| compound | space group | functional | V/N [Å^3/atom] |
|---|---|---|---|
| CuFeNi₆ | P4/mmm | r2SCAN meta-GGA | 11 |
| AlMg₁₄Si | Amm2 | r2SCAN meta-GGA | 21 |
| P₄Ru₆Zn | P6̄m2 | r2SCAN meta-GGA | 13 |
| O₇RaSrTa₂ | Immm | r2SCAN meta-GGA | 15 |